Computed values

monoclinic Zn₂Al₂InMnS₈ (space group C2/m) by BLYP (remark: doubtful: it includes the strain energy of another functional's geometry) -> ΔH_mix relative to Zn₂In₃MnS₈ (R3̄m) and Zn₂Al₃MnS₈ (R3̄m) 12.59 meV/atom